First-principles data

Formula & Space group & Case & Method & Remark & Result \\
\hline
rhombohedral Ba$_{3}$SiS$_{4}$O & R3m & on the lattice of Ba3GeS4O & MN12-SX & - & computed VBM–CBM gap 3.52 eV \\
FrFeF6 & R-3 & - & hybrid DFT (HSE06) & without LO-TO splitting & ω$_{max}$(Γ) 685 cm⁻¹ \\